Computed values

Crystal, Case, Functional, Remark, Result
"H-transfer step from adsorbed HCOOH to the Mo(111) surface, HCOOH* → COOH* + H*", -, rev-vdW-DF2, this method missed its lab check, "intrinsic activation energy of the surface step, from the adsorbed reactant 0.38 eV; saddle-point energy with respect to the gaseous reactant -1.34 eV"
reaction Ru(CH3CH)Cp(CO)2* → RuCp(CO)2* + CH3CH* on Ru(10-11), -, r²SCAN+rVV10//rev-vdW-DF2, "the same calculation in rev-vdW-DF2 missed its lab check; the barrier may be far too high, as the path may not begin at the reactant's lowest pose", "intrinsic activation energy of the surface step, from the adsorbed reactant 0.59 eV"
reaction Ir(EtCp)(cod)* → Ir(cod)* + (EtCp)* on Ir(111) precovered with 1.2 (EtCp) per nm², "1.61 nm² cell, cod: 1,5-cyclooctadiene", RPBE//rev-vdW-DF2, "the barrier may be too high, as the path starts above the reactants' lowest state; the saddle is mainly another motion than the bond's breaking; the reactant is unbound in this method, so this means little", "intrinsic activation energy of the surface step, from the adsorbed reactant 1.54 eV"
reaction Al(acac)(CH3)* → Al(CH3)* + acac* on Rh(111), acac: acetylacetonate, optB88-vdW//rev-vdW-DF2, the same calculation in rev-vdW-DF2 missed its lab check, "intrinsic activation energy of the surface step, from the adsorbed reactant 1.32 eV"